Simulation summary

Task: estimate the SCAN result for Ca4MgTe3S2 [Imm2, no. 44] (remark: doubtful: it includes the strain energy of another functional's geometry).
Answer: mixing energy relative to Ca4MgS5 and Ca4MgTe5 in the Immm structure 62.18 meV/atom

Task: estimate the SCAN result for Ca4MgTe4S [Immm, no. 71] (remark: doubtful: it includes the strain energy of another functional's geometry).
Answer: mixing energy relative to Ca4MgS5 and Ca4MgTe5 in the Immm structure 34.54 meV/atom